DFT results

diamond-cubic Ge, complex of aluminum at a substitutional site and aluminum at a substitutional site, net magnetization 1 μB (q = -1), 0 μB (q = -2) | HSE06 (remark: the pair isn't bound at some charges; such barriers missed their lab check, and real ones can be far lower) | classical electron trapping barrier from configuration-coordinate potential energy curves, defect charge -1 before capture 0.11 eV
Cu (Fm-3m), ordered alloy with Ca on 1 of 16 Cu sites, neutral Cu15Ca cell of symmetry Im-3m, in tension along [110], other stresses relaxed | r²SCAN | transverse strain along [001] at 1% tensile strain -0.8 % | transverse strain along [001] at 2.5% tensile strain -2.2 % | transverse strain along [001] at 3.8% tensile strain -3.4 % | transverse strain along [001] at 4.4% tensile strain -4.0 % | transverse strain along [001] at 5% tensile strain -4.6 % | transverse strain along [001] at 6.1% tensile strain -5.8 %
1T-HfS2 (P-3m1, #164), palladium interstitial defect | r²SCAN+rVV10 with HSE06 band edges (remark: a lower state may be missing; a further charge may be stable) | most positive stable charge state 2 e | minimum stable charge state 0.00 e
amorphous indium gallium oxide with an atomic In:Ga ratio of 3:1, In atom (bonded to 5 O; 3.67 Å from the defect) at interstitial H (charge -1; as H on metal; nearest metals In at 1.9 Å, In at 2.0 Å, Ga at 2.7 Å, In at 3.2 Å and In at 3.2 Å) | r²SCAN (remark: not checked against measurements; a learned potential made the glass; usually not the lowest form at this charge; includes a lasting rearrangement of the glass; without the cell's charged background, about 0.2 eV higher per unit of positive charge; with the core hole its sign may differ) | initial-state ΔBE(In 1s) vs. the In mean in the defect-free film -0.40 eV | In 1s binding energy shift in the initial-state approximation, relative to the same atom without the defect -0.02 eV
decomposition of *CHOH to *CH and *OH over ScSi(010) terminated by both Sc and Si (lattice constants c < a < b) | harmonic transition-state theory on optB88-vdW//rev-vdW-DF2 (remark: the same calculation in rev-vdW-DF2 missed its lab check on barriers) | log10(k_1/s⁻¹), forward step, T = 200 °C 12.5 | log10(k_1/s⁻¹), forward step, T = 300 °C 12.6 | log10(k_1/s⁻¹), forward step, T = 400 °C 12.7 | log₁₀(k_−1/s⁻¹), reverse step, per site with θ = 1 for each reacting adsorbate, T = 300 °C -7.5
the reaction (CH3)2NNH2* → CH3N(CH2)NH2* + H* on Rh(111) precovered with 1.3 hfac per nm², 1.57 nm² cell, hfac: hexafluoroacetylacetonate | r²SCAN+rVV10//rev-vdW-DF2 (remark: the same calculation in rev-vdW-DF2 missed its lab check on clean surfaces' barriers; the slab's lower magnetic state isn't used; the clean surface's cell may differ in width) | change in apparent activation energy relative to the clean surface, both measured from the gas phase -0.49 eV
Si-site Ru at the commensurate tetragonal WSi2(110)/TiN(111) heterointerface, Ti-terminated on the TiN side, A = 0.71 nm² per solute, coincidence lattice of 4:9 surface meshes, azimuthal rotation 0.2°, TiN strained by 1.2% and 0.4% | GGA-PBEsol (remark: not checked against measurements; an idealized interface, with no sites tried inside the TiN) | E_seg at the most stable segregation site, relative to a substitutional site in bulk WSi2 (negative if bound) -2.38 eV
amorphous 5:1:3 indium-gallium-zinc oxide, 24 Zn atoms, defect-free, melt-quenched sample 6 | LAK on r²SCAN geometries (remark: such values missed their lab check; a learned potential made the glass) | site-averaged absolute value of C_Q for ⁶⁷Zn (all Zn sites) 20.0 MHz | ⁶⁷Zn QCC C_Q (mean magnitude over the 16 atoms with oxygen coordination number 4) 22.5 MHz | ⁶⁷Zn QCC C_Q (mean magnitude over the 8 atoms with oxygen coordination number 5) 14.9 MHz
hydroxylated α-Al2O3(0001) with 15.3 bridging OH per nm², reaction O-H* + SiHMe3 → O-SiMe3* + H2 (first ligand exchange), periodic cell with a 1.37 nm² cross section | r²SCAN+rVV10 (remark: not checked against measurements) | energy of adsorption of the unreacted species (exothermic taken as negative) -0.48 eV | ΔE_rxn (separated reactants → separated products) 0.46 eV | energy of reaction ΔE_r at the most favourable site studied (reactants and products both separated) -0.97 eV | reaction energy ΔE_r before product desorption, referenced to the separated reactants 0.38 eV | desorption energy of the gas-phase product 0.07 eV
amorphous 2:1:2 indium-gallium-zinc oxide, Zn atom (bonded to 4 O; 3.79 Å from the defect) at an O vacancy (charge 0; the missing O was bonded to 1 In, 1 Ga and 1 Zn; nearest metals Ga at 1.7 Å, Zn at 1.8 Å, Zn at 2.6 Å, In at 2.9 Å and Ga at 3.7 Å) | LAK on r²SCAN geometries (remark: such values missed their lab check; a learned potential made the glass) | electric quadrupole interaction constant C_Q(⁶⁷Zn) 23.5 MHz
orthorhombic TiSi2 (titanium silicide) (Cmcm, #63), hafnium substituting for silicon, lowest of the nonequivalent sites, elemental-reference or zero-vacancy-energy bounds for the rich limits, equilibrium with other compounds disregarded | optB86b-vdW on r²SCAN geometries (remark: not checked against measurements) | dissolution energy of Hf from bulk Hf (Ti-rich) 0.12 eV | dissolution energy of Hf from bulk Hf (Si-rich) 0.97 eV
CH3OH(a) → CH2OH(a) + H(a) on the Mo(110) surface with a preadsorbed oxygen density of 10.7 atoms/nm², simulation cell of 1.12 nm² in the surface plane | harmonic transition-state theory on r²SCAN+rVV10//rev-vdW-DF2 (remark: the same calculation in rev-vdW-DF2 missed its lab check on clean surfaces' barriers; the layer has a lower arrangement that the search missed) | log10(k_1/s⁻¹), forward step, T = 200 °C 0.7 | log10(k_1/s⁻¹), forward step, T = 300 °C 2.7 | log10(k_1/s⁻¹), forward step, T = 400 °C 4.1
reaction Ni(tmeda)Cl2* + SiI3* → Ni(tmeda)Cl* + SiClI3* on Ni/Si-terminated NiSi(010) (axes b < a < c), tmeda: tetramethylethylenediamine | optB88-vdW//rev-vdW-DF2 (remark: the same calculation in rev-vdW-DF2 missed its lab check; an adsorbate has partly split; the surface itself rearranges; a reactant or product has no intact minimum; further bonds break past the saddle) | E_act vs. separately adsorbed reactants 0.62 eV
GaAlAs2 (space group P-4m2) in which Be replaces 3.12% of the Ga atoms (3.4×10²⁰ cm⁻³), atomically ordered alloy, neutral dopants on a regular lattice, r2SCAN cell of the dopant-free crystal, SOC off | LAK on r²SCAN geometries (remark: the same calculation in HSE06 missed its lab check) | c-axis optical mass m*_opt (undoped host, rigid bands, same hole concentration) 0.482 m0 | optical effective mass perpendicular to the c axis of the undoped host in the rigid-band approximation at the same hole concentration 0.484 m0
atomistic model 2 of SiO2 on the (111) surface of silicon, O atom (bonded to 2 Si at 1.60 to 1.62 Å with an angle of 161°; 4.1 Å from the defect's centre; 1.9 Å into the amorphous SiO2 from the interface) at a Si dangling bond (backed by three Si, a centre of the Pb family) (charge 0; spin moment 1 μB; 1.1 Å into the Si from the interface) in a stack | HSE06 (remark: one small model of the interface) | IAO-derived net atomic charge q(O) in the ground state -0.91 e
Ru Σ7 (0001) twist GB (hcp) with Sn, one impurity atom per 1.33 nm² | GGA-PBEsol (remark: the same calculation in r2SCAN missed its lab check) | lowest segregation energy, referenced to a substitutional site in bulk Ru (negative values favour segregation) -0.78 eV
(111)-oriented β-PbF2 surface, reaction Pb* + F* + H(Me2amd)(g) → Pb(Me2amd)* + HF(g) (Me2amd = N,N'-dimethylacetamidinate) at a top Pb atom (originally bonded to 7 F), lateral cell area of 1.35 nm² | RPBE//r²SCAN+rVV10 (remark: not checked against measurements; may include a rearrangement of the surface) | ΔE_uptake of the ligand 2.46 eV
Al(CH3CH(CH2)CH3)2(CH3) adsorbed on Al-terminated D023-ZrAl3(110) | RPBE//rev-vdW-DF2 (remark: the same calculation in rev-vdW-DF2 missed its lab check; some starts fell apart, so it may be short-lived) | binding energy to the surface (negative if bound) 0.01 eV | formation energy E_f with respect to solid aluminum and gaseous CH4 and H2 7.14 eV
CH3CHCH adsorbed on the Si-terminated CoSi2(111) surface precovered with 16.1 Si atoms/nm², simulation cell of 1.12 nm² in the surface plane | rev-vdW-DF2 (remark: this method missed its lab check on clean surfaces) | reaction energy of formation from gaseous CH4 and gaseous H2 2.32 eV | adsorption energy difference from the bare surface (positive if weaker) 0.12 eV
GaP (F-43m) with Zn on 1.56% of the Ga sites (3.9×10²⁰ cm⁻³), periodic array of neutral dopants, at the undoped r2SCAN lattice, no spin-orbit coupling | r²SCAN (remark: not checked against measurements) | conduction band energy at the L point with respect to the CBM in the pristine host 0.184 eV | doping-induced shift of the L valley relative to the conduction band edge -0.004 eV | E_c(Γ) − E_CBM in the undoped host 0.486 eV | doping shift ΔE_Γ − ΔE_c of the CB valley at Γ relative to the band edge -0.006 eV
OH-terminated m-HfO2(001) (7.6 bridging OH nm⁻²), surface Hf atom (bonded to 7 O, and to N of the adsorbate; 1.3 Å below the adsorbate-free surface's top heavy atom) beside intact adsorbed N2H4, adsorbed at a surface density of 0.95 × 10¹⁴ per cm² | r²SCAN on r²SCAN+rVV10 geometries | ground-state partial charge on Hf from Bader analysis 2.66 e | Bader charge of Hf with the core hole (hole charge included) 2.79 e
diamond (C), vacancy-mediated bismuth diffusion on the carbon sublattice, path: the lowest for long-range travel, charge -1 | HSE06 (remark: depends on the cell's size) | activation barrier for hopping 10.89 eV
bare Au(111), Mo atom (in Cl4Mo; bonded to 4 Cl, and to 2 Au of the surface) of the adsorbed product of the step MoCl5 → MoCl4* + Cl*, coverage 0.86 per nm² | r²SCAN ΔSCF on r²SCAN+rVV10 geometries (remark: its lab check passed, but had no case like this; the real surface's full reconstruction is left out; its calibration, in a metal, may not carry over; the product may have lower forms; about the mean of a spin-split line; less sure for a transition metal in a compound) | BE(Mo 3d5/2) relative to the Fermi edge with single-line experimental calibration 228.43 eV
fluorite CaF2, bromine interstitial defect, lowest-energy state along the hop path | r²SCAN (remark: not checked against measurements) | min eig(P_ij), elastic dipole tensor, q = -1, E_F − E_VBM = 0 (positive for expansion) 17.0 eV | second-largest principal value of the elastic dipole tensor P_ij at q = -1 with the Fermi level at the valence band edge (positive sign for expansion) 19.2 eV | P_1 in the -1 charge state for E_F = E_v (elastic dipole principal values ordered P_1 ≥ P_2 ≥ P_3, positive for dilatation of the crystal) 27.9 eV